DFT results

Task: estimate the rev-vdW-DF2 result for CCHCHCHC(ads) → CCHCHCC(ads) + H(ads) on the Ru(10-15) surface.
Answer: r(C···H) of the scissile bond in the transition structure 1.70 Å, ν‡ (magnitude of the imaginary frequency, fixed slab) 891 cm⁻¹, net adsorbate charge at the transition state from Bader analysis -1.32 e and zero-point vibrational energy correction to the forward reaction barrier -0.16 eV